With r²SCAN, we obtain for an O atom (bonded to 3 In and 1 Zn; 3.78 Å from the defect) at an O vacancy holding two H (charge +2; as one H on metal and a hydroxyl; the missing O was bonded to 4 In; nearest metals In at 2.1 Å, In at 2.3 Å, In at 2.3 Å, In at 2.7 Å and Zn at 3.7 Å) in amorphous indium zinc oxide with an atomic In:Zn ratio of 2:1 (remark: not checked against measurements; a learned potential made the glass; without the cell's charged background, about 0.2 eV higher per unit of positive charge; with the core hole its sign may differ) an initial-state O 1s binding-energy shift (relative to its element's mean in the defect-free film) of -0.28 eV and an initial-state O 1s binding-energy shift (relative to the same atom without the defect) of -0.02 eV.

With r²SCAN, we obtain for an O atom (bonded to 1 Ga and 2 Zn; 3.02 Å from the defect) at interstitial H (charge +1; as a hydroxyl; nearest metals Zn at 2.4 Å, Ga at 2.5 Å, Zn at 2.6 Å, Ga at 2.6 Å and Zn at 2.8 Å) in amorphous gallium zinc oxide with an atomic Ga:Zn ratio of 1:5 (remark: not checked against measurements; a learned potential made the glass; without the cell's charged background, about 0.2 eV higher per unit of positive charge; with the core hole its sign may differ) an initial-state O 1s binding-energy shift (relative to its element's mean in the defect-free film) of -0.25 eV and an initial-state O 1s binding-energy shift (relative to the same atom without the defect) of 0.13 eV.

Calculations on an O atom (neighbours Ga at 1.84 Å (which has 4 O), Ga at 1.85 Å (4 O), Ga at 2.11 Å (6 O); 3.77 Å from the defect) at an O vacancy (charge +2; the missing O was bonded to 3 Ga; nearest metals Ga at 1.6 Å, Ga at 2.5 Å, Ga at 2.7 Å, Ga at 3.2 Å and Ga at 3.3 Å) in am-Ga$_{2}$O$_{3}$ with r²SCAN (remark: not checked against measurements; a learned potential made the glass; without the cell's charged background, about 0.2 eV higher per unit of positive charge; with the core hole its sign may differ) yield an initial-state O 1s binding-energy shift (relative to its element's mean in the defect-free film) of 0.17 eV and an initial-state O 1s binding-energy shift (relative to the same atom without the defect) of 0.92 eV.

With r²SCAN, we obtain for an O atom (bonded to 1 In, 1 Ga and 1 Zn; 3.22 Å from the defect) at an O vacancy with one H 2.1 Å away (charge -1; as H on metal; the missing O was bonded to 1 Ga and 3 Zn; the metals nearest to the vacant site are Ga at 1.7 Å, Zn at 1.8 Å, Zn at 2.0 Å, Zn at 2.6 Å and Zn at 2.7 Å) in a-InGaZnO$_{4}$ (cooling rate 270 K/ps) (remark: not checked against measurements; a learned potential made the glass; it may ionize in a larger cell; metals trap two of the electrons, and in HSE06 such forms are almost never as stable as charge +1; includes a lasting rearrangement of the glass; without the cell's charged background, about 0.2 eV higher per unit of positive charge; with the core hole its sign may differ) an initial-state O 1s binding-energy shift (relative to its element's mean in the defect-free film) of 0.06 eV and an initial-state O 1s binding-energy shift (relative to the same atom without the defect) of 0.12 eV.

With r²SCAN, we obtain for an O atom (bonded to 4 In; 3.80 Å from the defect) at interstitial H (charge +1; as a hydroxyl; nearest metals Zn at 2.4 Å, In at 2.7 Å, In at 2.8 Å, In at 3.0 Å and In at 3.5 Å) in amorphous In-Zn oxide (In:Zn = 5:1) (remark: not checked against measurements; a learned potential made the glass; without the cell's charged background, about 0.2 eV higher per unit of positive charge; with the core hole its sign may differ) an initial-state O 1s binding-energy shift (relative to its element's mean in the defect-free film) of -0.09 eV and an initial-state O 1s binding-energy shift (relative to the same atom without the defect) of 0.11 eV.

With r²SCAN, we obtain for an O atom (bonded to 1 In and 3 Zn; 2.75 Å from the defect) at interstitial H (charge -1; as a hydroxyl; nearest metals Zn at 2.3 Å, Zn at 2.4 Å, Zn at 2.4 Å, In at 2.7 Å and Zn at 2.8 Å) in amorphous indium zinc oxide with an atomic In:Zn ratio of 1:3 (remark: not checked against measurements; a learned potential made the glass; it may ionize in a larger cell; metals trap two of the electrons, and in HSE06 such forms are almost never as stable as charge +1; includes a lasting rearrangement of the glass; without the cell's charged background, about 0.2 eV higher per unit of positive charge; with the core hole its sign may differ) an initial-state O 1s binding-energy shift (relative to its element's mean in the defect-free film) of -0.28 eV and an initial-state O 1s binding-energy shift (relative to the same atom without the defect) of -0.24 eV.

With r²SCAN, we obtain for an O atom (bonded to 4 Zn; 3.83 Å from the defect) at interstitial H (charge -1; as a hydroxyl; nearest metals Zn at 2.0 Å, Zn at 2.3 Å, Zn at 2.5 Å, Zn at 2.5 Å and Zn at 2.8 Å) in amorphous indium zinc oxide with an atomic In:Zn ratio of 1:5 (remark: not checked against measurements; a learned potential made the glass; it may ionize in a larger cell; metals trap two of the electrons, and in HSE06 such forms are almost never as stable as charge +1; without the cell's charged background, about 0.2 eV higher per unit of positive charge; with the core hole its sign may differ) an initial-state O 1s binding-energy shift (relative to its element's mean in the defect-free film) of 0.18 eV and an initial-state O 1s binding-energy shift (relative to the same atom without the defect) of 0.08 eV.

With r²SCAN, we obtain for an O atom (bonded to 3 Ga; 3.05 Å from the defect) at interstitial H (charge -1; as a hydroxyl; nearest metals Ga at 2.4 Å, Ga at 2.4 Å, Ga at 2.5 Å, In at 2.6 Å and Ga at 3.1 Å) in amorphous indium gallium oxide with an atomic In:Ga ratio of 1:2 (remark: not checked against measurements; a learned potential made the glass; metals trap two of the electrons, and in HSE06 such forms are almost never as stable as charge +1; includes a lasting rearrangement of the glass; without the cell's charged background, about 0.2 eV higher per unit of positive charge; with the core hole its sign may differ) an initial-state O 1s binding-energy shift (relative to its element's mean in the defect-free film) of 0.23 eV and an initial-state O 1s binding-energy shift (relative to the same atom without the defect) of 0.22 eV.

With r²SCAN, we obtain for an O atom (bonded to 3 Ga; 2.64 Å from the defect) (the lower in shift of 2 such) at an O vacancy holding one H (charge +1; as H on metal; the missing O was bonded to 2 Ga and 1 Zn; nearest metals Zn at 1.7 Å, Ga at 1.8 Å, Ga at 3.1 Å, Ga at 3.3 Å and Ga at 3.3 Å) in amorphous gallium zinc oxide with an atomic Ga:Zn ratio of 2:1 (remark: not checked against measurements; a learned potential made the glass; without the cell's charged background, about 0.2 eV higher per unit of positive charge; with the core hole its sign may differ) an initial-state O 1s binding-energy shift (relative to its element's mean in the defect-free film) of -0.38 eV and an initial-state O 1s binding-energy shift (relative to the same atom without the defect) of 0.02 eV.

With r²SCAN, we obtain for an O atom (of a hydroxyl; neighbours Zn at 2.06 Å (which has 4 O), Zn at 2.08 Å (4 O), Zn at 2.08 Å (4 O); H at 0.968 Å; 0.97 Å from the defect) at interstitial H (charge -1; as a hydroxyl; nearest metals Zn at 2.4 Å, Zn at 2.6 Å, Zn at 2.6 Å, Zn at 2.6 Å and Zn at 2.7 Å) in amorphous Ga-Zn oxide (Ga:Zn = 1:2) (remark: not checked against measurements; a learned potential made the glass; metals trap two of the electrons, and in HSE06 such forms are almost never as stable as charge +1; includes a lasting rearrangement of the glass; without the cell's charged background, about 0.2 eV higher per unit of positive charge; with the core hole its sign may differ) an initial-state O 1s binding-energy shift (relative to its element's mean in the defect-free film) of 0.52 eV and an initial-state O 1s binding-energy shift (relative to the same atom without the defect) of 0.26 eV.

With r²SCAN, we obtain for an O atom (bonded to 1 In and 2 Ga; 3.47 Å from the defect) at interstitial H (charge -1; as a hydroxyl; nearest metals Ga at 2.4 Å, In at 2.5 Å, In at 2.6 Å, Ga at 2.6 Å and Ga at 2.8 Å) in amorphous indium gallium oxide with an atomic In:Ga ratio of 1:1 (remark: not checked against measurements; a learned potential made the glass; it may ionize in a larger cell; metals trap two of the electrons, and in HSE06 such forms are almost never as stable as charge +1; includes a lasting rearrangement of the glass; without the cell's charged background, about 0.2 eV higher per unit of positive charge; with the core hole its sign may differ) an initial-state O 1s binding-energy shift (relative to its element's mean in the defect-free film) of 0.06 eV and an initial-state O 1s binding-energy shift (relative to the same atom without the defect) of -0.15 eV.

With r²SCAN, we obtain for an O atom (of a hydroxyl; neighbours Zn at 2.08 Å (which has 5 O), In at 2.16 Å (6 O); H at 0.976 Å; 0.98 Å from the defect) at interstitial H (charge +1; as a hydroxyl; nearest metals In at 2.4 Å, In at 2.4 Å, Ga at 2.4 Å, Zn at 2.6 Å and Zn at 3.2 Å) in amorphous In-Ga-Zn oxide (In:Ga:Zn = 3:1:2) (remark: not checked against measurements; a learned potential made the glass; without the cell's charged background, about 0.2 eV higher per unit of positive charge; with the core hole its sign may differ) an initial-state O 1s binding-energy shift (relative to its element's mean in the defect-free film) of 0.34 eV and an initial-state O 1s binding-energy shift (relative to the same atom without the defect) of 1.26 eV.

With r²SCAN, we obtain for an O atom (bonded to 3 In and 1 Ga; 3.94 Å from the defect) at interstitial H (charge -1; as a hydroxyl; nearest metals Ga at 2.4 Å, In at 2.8 Å, Zn at 2.9 Å, Zn at 3.0 Å and Ga at 3.6 Å) in amorphous In-Ga-Zn-O (In:Ga:Zn = 3:2:1) (remark: not checked against measurements; a learned potential made the glass; it may ionize in a larger cell; metals trap two of the electrons, and in HSE06 such forms are almost never as stable as charge +1; includes a lasting rearrangement of the glass; without the cell's charged background, about 0.2 eV higher per unit of positive charge; with the core hole its sign may differ) an initial-state O 1s binding-energy shift (relative to its element's mean in the defect-free film) of 0.17 eV and an initial-state O 1s binding-energy shift (relative to the same atom without the defect) of -0.37 eV.

Calculations on an O atom (bonded to 3 Ga; 2.68 Å from the defect) at an O vacancy holding one H (charge -1; as H on metal; the missing O was bonded to 3 Ga; nearest metals Ga at 1.6 Å, Ga at 1.7 Å, Ga at 2.2 Å, Ga at 3.2 Å and Ga at 3.3 Å) in amorphous Ga-Zn oxide (Ga:Zn = 5:1) with r²SCAN (remark: not checked against measurements; a learned potential made the glass; metals trap two of the electrons; without the cell's charged background, about 0.2 eV higher per unit of positive charge; with the core hole its sign may differ) yield an initial-state O 1s binding-energy shift (relative to its element's mean in the defect-free film) of -0.01 eV and an initial-state O 1s binding-energy shift (relative to the same atom without the defect) of -0.08 eV.

With r²SCAN, we obtain for an O atom (bonded to 1 In and 3 Zn; 3.24 Å from the defect) at interstitial H (charge -1; as a hydroxyl; nearest metals Zn at 2.4 Å, Zn at 2.5 Å, In at 2.9 Å, Zn at 3.0 Å and In at 3.1 Å) in amorphous indium zinc oxide with an atomic In:Zn ratio of 1:2 (remark: not checked against measurements; a learned potential made the glass; it may ionize in a larger cell; metals trap two of the electrons, and in HSE06 such forms are almost never as stable as charge +1; includes a lasting rearrangement of the glass; without the cell's charged background, about 0.2 eV higher per unit of positive charge; with the core hole its sign may differ) an initial-state O 1s binding-energy shift (relative to its element's mean in the defect-free film) of -0.05 eV and an initial-state O 1s binding-energy shift (relative to the same atom without the defect) of -0.11 eV.

With r²SCAN, we obtain for an O atom (bonded to 2 In and 1 Ga; 3.55 Å from the defect) at an O vacancy (charge +2; the missing O was bonded to 2 In and 1 Ga; nearest metals Ga at 2.1 Å, In at 2.2 Å, In at 2.3 Å, In at 3.2 Å and Zn at 3.3 Å) in amorphous In-Ga-Zn-O (In:Ga:Zn = 3:1:1) (remark: not checked against measurements; a learned potential made the glass; includes a lasting rearrangement of the glass; without the cell's charged background, about 0.2 eV higher per unit of positive charge; with the core hole its sign may differ) an initial-state O 1s binding-energy shift (relative to its element's mean in the defect-free film) of -0.39 eV and an initial-state O 1s binding-energy shift (relative to the same atom without the defect) of -0.45 eV.

Calculations on an O vacancy holding two H (charge 0) in amorphous In-Ga-Zn-O (In:Ga:Zn = 5:1:3) with r²SCAN (remark: not checked against measurements; a learned potential made the glass; with the core hole its sign may differ; some sites include a lasting rearrangement of the glass) yield an initial-state O 1s binding-energy shift (averaged over the O within 4 Å of the defect, relative to the same atoms without it, mean over 6 sites) of 0.01 eV, an initial-state O 1s binding-energy shift (averaged over the O within 4 Å of the defect, relative to the same atoms without it, lowest of 6 sites) of -0.12 eV, an initial-state O 1s binding-energy shift (averaged over the O within 4 Å of the defect, relative to the same atoms without it, highest of 6 sites) of 0.19 eV and a scatter (1σ) of the initial-state O 1s binding-energy shift (among 6 sites, each averaged over the O within 4 Å of the defect, relative to the same atoms without it) of 0.12 eV.

With r²SCAN, we obtain for an O atom (bonded to 3 In; 2.97 Å from the defect) at an O vacancy (charge 0; the missing O was bonded to 2 In and 1 Ga; nearest metals Ga at 1.7 Å, In at 1.9 Å, In at 2.4 Å, In at 3.0 Å and Ga at 3.1 Å) in amorphous indium gallium oxide with an atomic In:Ga ratio of 2:1 (remark: not checked against measurements; a learned potential made the glass; with the core hole its sign may differ) an initial-state O 1s binding-energy shift (relative to its element's mean in the defect-free film) of -0.06 eV and an initial-state O 1s binding-energy shift (relative to the same atom without the defect) of 0.24 eV.

With r²SCAN, we obtain for an O atom (bonded to 4 In; 3.95 Å from the defect) at interstitial H (charge +1; as a hydroxyl; nearest metals Ga at 2.3 Å, In at 2.6 Å, In at 2.8 Å, Ga at 3.1 Å and In at 3.2 Å) in amorphous In-Ga-Zn-O (In:Ga:Zn = 2:1:1) (remark: not checked against measurements; a learned potential made the glass; includes a lasting rearrangement of the glass; without the cell's charged background, about 0.2 eV higher per unit of positive charge; with the core hole its sign may differ) an initial-state O 1s binding-energy shift (relative to its element's mean in the defect-free film) of -0.27 eV and an initial-state O 1s binding-energy shift (relative to the same atom without the defect) of 0.14 eV.

With r²SCAN, we obtain for an O atom (bonded to 2 Ga and 1 Zn; 1.96 Å from the defect) at an O vacancy (charge +2; the missing O was bonded to 2 Ga and 1 Zn; nearest metals Ga at 2.0 Å, Ga at 2.1 Å, Zn at 2.5 Å, Ga at 3.3 Å and Ga at 3.4 Å) in amorphous Ga-Zn oxide (Ga:Zn = 1:1) (remark: not checked against measurements; a learned potential made the glass; without the cell's charged background, about 0.2 eV higher per unit of positive charge; with the core hole its sign may differ) an initial-state O 1s binding-energy shift (relative to its element's mean in the defect-free film) of 0.48 eV and an initial-state O 1s binding-energy shift (relative to the same atom without the defect) of 1.01 eV.

Calculations on an O atom (bonded to 4 In; 2.84 Å from the defect) at an O vacancy (charge +2; the missing O was bonded to 4 In; nearest metals In at 2.1 Å, In at 2.3 Å, In at 2.6 Å, In at 2.7 Å and In at 3.3 Å) in am-In$_{2}$O$_{3}$ with r²SCAN (remark: not checked against measurements; a learned potential made the glass; without the cell's charged background, about 0.2 eV higher per unit of positive charge; with the core hole its sign may differ) yield an initial-state O 1s binding-energy shift (relative to its element's mean in the defect-free film) of 0.20 eV and an initial-state O 1s binding-energy shift (relative to the same atom without the defect) of 0.20 eV.

Calculations on an O atom (bonded to 3 In; 3.15 Å from the defect) at an O vacancy (charge 0; the missing O was bonded to 2 In and 1 Zn; nearest metals In at 1.8 Å, Zn at 2.0 Å, In at 2.1 Å, In at 3.5 Å and Ga at 3.5 Å) in amorphous In-Ga-Zn oxide (In:Ga:Zn = 4:2:3) with r²SCAN (remark: not checked against measurements; a learned potential made the glass; with the core hole its sign may differ) yield an initial-state O 1s binding-energy shift (relative to its element's mean in the defect-free film) of 0.17 eV and an initial-state O 1s binding-energy shift (relative to the same atom without the defect) of 0.02 eV.

With r²SCAN, we obtain for an O atom (bonded to 1 In and 2 Ga; 3.93 Å from the defect) at an O vacancy (charge 0; the missing O was bonded to 1 In and 2 Ga; nearest metals Ga at 1.4 Å, In at 2.0 Å, Ga at 2.7 Å, Ga at 2.9 Å and Ga at 3.3 Å) in amorphous indium gallium oxide with an atomic In:Ga ratio of 1:5 (remark: not checked against measurements; a learned potential made the glass; with the core hole its sign may differ) an initial-state O 1s binding-energy shift (relative to its element's mean in the defect-free film) of -0.30 eV and an initial-state O 1s binding-energy shift (relative to the same atom without the defect) of -0.02 eV.

With r²SCAN, we obtain for an O atom (bonded to 1 In, 1 Ga and 1 Zn; 3.67 Å from the defect) at interstitial H (charge +1; as a hydroxyl; nearest metals Ga at 2.5 Å, In at 2.6 Å, In at 2.8 Å, In at 2.8 Å and In at 3.1 Å) in amorphous In-Ga-Zn oxide (In:Ga:Zn = 2:3:1) (remark: not checked against measurements; a learned potential made the glass; without the cell's charged background, about 0.2 eV higher per unit of positive charge; with the core hole its sign may differ) an initial-state O 1s binding-energy shift (relative to its element's mean in the defect-free film) of -0.06 eV and an initial-state O 1s binding-energy shift (relative to the same atom without the defect) of -0.06 eV.

With r²SCAN, we obtain for an O atom (bonded to 3 In, 1 Ga and 1 Zn; to 2 In and 1 Ga without the defect; 3.88 Å from the defect) at an O vacancy (charge +2; the missing O was bonded to 3 In and 1 Zn; nearest metals In at 2.1 Å, In at 2.4 Å, In at 2.7 Å, Zn at 2.8 Å and Zn at 3.4 Å) in amorphous In-Ga-Zn-O (In:Ga:Zn = 2:1:3) (remark: not checked against measurements; a learned potential made the glass; includes a lasting rearrangement of the glass; without the cell's charged background, about 0.2 eV higher per unit of positive charge; with the core hole its sign may differ) an initial-state O 1s binding-energy shift (relative to its element's mean in the defect-free film) of -0.47 eV and an initial-state O 1s binding-energy shift (relative to the same atom without the defect) of 0.27 eV.

Calculations on an O atom (bonded to 3 In and 1 Zn; 3.36 Å from the defect) at an O vacancy with one H 2.2 Å away (charge -1; as H on metal; the missing O was bonded to 2 In and 1 Zn; the metals nearest to the vacant site are Zn at 1.7 Å, In at 2.0 Å, In at 2.4 Å, Zn at 2.9 Å and Ga at 3.5 Å) in amorphous In-Ga-Zn-O (In:Ga:Zn = 2:1:2) with r²SCAN (remark: not checked against measurements; a learned potential made the glass; metals trap two of the electrons, and in HSE06 such forms are almost never as stable as charge +1; without the cell's charged background, about 0.2 eV higher per unit of positive charge; with the core hole its sign may differ) yield an initial-state O 1s binding-energy shift (relative to its element's mean in the defect-free film) of 0.00 eV and an initial-state O 1s binding-energy shift (relative to the same atom without the defect) of -0.16 eV.

With r²SCAN, we obtain for an O atom (bonded to 1 In and 2 Ga; 2.84 Å from the defect) at an O vacancy (charge 0; the missing O was bonded to 1 In and 2 Ga; nearest metals Ga at 1.6 Å, Ga at 1.8 Å, In at 2.5 Å, Ga at 3.0 Å and Zn at 3.2 Å) in amorphous In-Ga-Zn-O (In:Ga:Zn = 1:3:2) (remark: not checked against measurements; a learned potential made the glass; with the core hole its sign may differ) an initial-state O 1s binding-energy shift (relative to its element's mean in the defect-free film) of -0.26 eV and an initial-state O 1s binding-energy shift (relative to the same atom without the defect) of 0.03 eV.

Calculations on an O vacancy (charge 0) in amorphous In-Ga-Zn-O (In:Ga:Zn = 1:2:1) with r²SCAN (remark: not checked against measurements; a learned potential made the glass; with the core hole its sign may differ; some sites include a lasting rearrangement of the glass) yield an initial-state O 1s binding-energy shift (averaged over the O within 4 Å of the defect, relative to the same atoms without it, mean over 32 sites) of 0.00 eV, an initial-state O 1s binding-energy shift (averaged over the O within 4 Å of the defect, relative to the same atoms without it, lowest of 32 sites) of -0.19 eV, an initial-state O 1s binding-energy shift (averaged over the O within 4 Å of the defect, relative to the same atoms without it, highest of 32 sites) of 0.18 eV and a scatter (1σ) of the initial-state O 1s binding-energy shift (among 32 sites, each averaged over the O within 4 Å of the defect, relative to the same atoms without it) of 0.08 eV.

With r²SCAN, we obtain for an O atom (bonded to 3 In and 1 Ga; 3.03 Å from the defect) at an O vacancy (charge 0; the missing O was bonded to 4 In; nearest metals In at 1.7 Å, In at 2.3 Å, In at 2.6 Å, In at 2.7 Å and Ga at 2.9 Å) in amorphous In-Ga oxide (In:Ga = 3:1) (remark: not checked against measurements; a learned potential made the glass; it may ionize in a larger cell; with the core hole its sign may differ) an initial-state O 1s binding-energy shift (relative to its element's mean in the defect-free film) of 0.01 eV and an initial-state O 1s binding-energy shift (relative to the same atom without the defect) of 0.21 eV.

Calculations on an O atom (bonded to 2 Ga and 1 Zn; 3.78 Å from the defect) at an O vacancy (charge +2; the missing O was bonded to 1 In and 3 Zn; nearest metals Zn at 2.0 Å, Zn at 2.0 Å, In at 2.4 Å, Zn at 2.5 Å and Zn at 2.9 Å) in amorphous In-Ga-Zn oxide (In:Ga:Zn = 1:3:6) with r²SCAN (remark: not checked against measurements; a learned potential made the glass; without the cell's charged background, about 0.2 eV higher per unit of positive charge; with the core hole its sign may differ) yield an initial-state O 1s binding-energy shift (relative to its element's mean in the defect-free film) of -0.37 eV and an initial-state O 1s binding-energy shift (relative to the same atom without the defect) of -0.19 eV.

Calculations on an O atom (bonded to 4 In; to 3 In without the defect; 3.15 Å from the defect) at interstitial H (charge -1; as a hydroxyl; nearest metals Ga at 2.4 Å, In at 2.6 Å, In at 2.7 Å, In at 2.7 Å and In at 3.2 Å) in amorphous In-Ga-Zn-O (In:Ga:Zn = 10:1:1) with r²SCAN (remark: not checked against measurements; a learned potential made the glass; metals trap two of the electrons, and in HSE06 such forms are almost never as stable as charge +1; includes a lasting rearrangement of the glass; without the cell's charged background, about 0.2 eV higher per unit of positive charge; with the core hole its sign may differ) yield an initial-state O 1s binding-energy shift (relative to its element's mean in the defect-free film) of 0.09 eV and an initial-state O 1s binding-energy shift (relative to the same atom without the defect) of 0.26 eV.

Calculations on an O atom (neighbours Ga at 1.82 Å (which has 4 O), In at 2.11 Å (5 O), In at 2.35 Å (5 O); 2.78 Å from the defect) at interstitial H (charge -1; as H on metal; nearest metals Ga at 1.6 Å, Ga at 2.1 Å, In at 3.1 Å, Ga at 3.3 Å and Ga at 3.4 Å) in amorphous In-Ga-Zn-O (In:Ga:Zn = 1:4:1) with r²SCAN (remark: not checked against measurements; a learned potential made the glass; usually not the lowest form at this charge; includes a lasting rearrangement of the glass; without the cell's charged background, about 0.2 eV higher per unit of positive charge; with the core hole its sign may differ) yield an initial-state O 1s binding-energy shift (relative to its element's mean in the defect-free film) of -0.32 eV and an initial-state O 1s binding-energy shift (relative to the same atom without the defect) of -0.80 eV.